Calculated properties

Pd12SnBiAs2 (space group P2/m); SCAN+rVV10; density of states within about 0.4 eV of the Fermi level 0.536 states/eV per atom
Pt2Pd4GeSi2 (space group #1), neutral antisite Pd on the Pt sublattice (Pd_Pt) (3-fold site), 27-atom cell, from the pure elements; r2SCAN meta-GGA; defect formation energy -0.16 eV
Zn2SeTe (space group #156), Sb substitutional on Te (Sb_Te) (site 3 of 4), 1 in 12; r2SCAN+rVV10 (remark: doubtful: the moment doesn't fit the electron count, so bands are partly filled on this k-mesh); net spin moment of the cell 0.551 μB; largest spin moment on one atom 0.082 μB
rhombohedral diindium trioxide, Au substitutional on In (Au_In), 1 in 12; DFT-LDA (remark: doubtful); calculated widest gap near the Fermi level 0.991 eV [observed: undoped In2O3 (corundum type, R-3c): band gap 3.0 eV (approximate)]
intermetallic LaZrCo10 (space group #47), neutral interstitial H atom (H_i), 24-atom cell; DFT (PBEsol); largest shift of a host atom 0.062 Å
barium metatitanate (space group #38), As substitutional on O (As_O) (next to 2 Ti), 1 in 24; r2SCAN meta-GGA; net spin moment of the cell 1 μB; largest spin moment on one atom 0.401 μB
Sb2AsS2 (space group #12), Au substitutional on Sb (Au_Sb) (3-fold site), 1 in 12; r2SCAN+D3(BJ); lattice constant a 10.61 Å; lattice constant b 4.021 Å; lattice constant c 12.24 Å; mean distance from the doped site to its 3 nearest neighbours 2.482 Å; change in volume per atom -1.530 %
Ge2Si13C (space group #8), neutral Si-site vacancy (V_Si) (site 6 of 13), 32-atom cell, from the pure elements; DFT (PBEsol); defect formation energy 3.06 eV
LaRuAsO (space group #129); MACE-MPA-0 (machine-learned potential); volume 17.7 Å³ per atom
Mg2Cd2S3Te (space group #160), As substitutional on Te (As_Te), 1 in 4; r2SCAN meta-GGA; substitution energy 1.60 eV
ruthenium platinum nickel germanide (Ru3PtNi3Ge4) (space group #156), neutral antisite Ru on the Ge sublattice (Ru_Ge) (8-fold site), 33-atom cell; DFT (PBEsol); density of states within about 0.4 eV of the Fermi level 0.780 states/eV per atom
intermetallic Fe2Pd8Ag, slab cut parallel to the (100) plane, about 13 Å thick (on the ordered crystal's own axes); OFR2; density of states within about 0.2 eV of the Fermi level 0.738 states/eV per atom; spin polarisation near the Fermi level -39.67 %; largest spin moment on one atom 3.412 μB
intermetallic Ru2Pt2NiAl5(110) slab (space group #123), 8.6 Å film; HSE06 hybrid DFT (remark: doubtful: it includes the strain energy of another functional's geometry); surface energy 1.81 J/m²
molybdenum hemicarbide (space group #140); DFT (PBEsol); volume 11.5 Å³ per atom
hafnium titanium nitride (HfTi5N4) (space group #2); HSE06 hybrid DFT; density of states within about 0.4 eV of the Fermi level 0.384 states/eV per atom
intermetallic RuAgCu2, slab cut parallel to the (11-20) plane, about 8 Å thick, with Mg for the outermost Ag; DFT-LDA (remark: doubtful); work function 3.84 eV